With transition-state theory on r2SCAN+rVV10, we obtain for the reaction MoOCl4 → MoOCl3* + Cl* on aminated monoclinic HfO2(001), with 3.8 bridging NH2 and 3.8 bridging OH per nm² (1.06 nm² cell, gas at 10 Pa) (remark: this method missed its lab check on sticking probabilities; the product can fall back, so it assumes a further step that takes 1 s; the saddle may be that of another motion; the slab has a lower form) a log10 of net reaction events per site per second at 150 °C, disregarding competing reactions of 4.1, a log10 of net reaction events per site per second at 250 °C, disregarding competing reactions of 1.6, a log10 of net reaction events per site per second at 350 °C, disregarding competing reactions of -0.9 and a log10 of net reaction events per site per second at 450 °C, disregarding competing reactions of -2.7.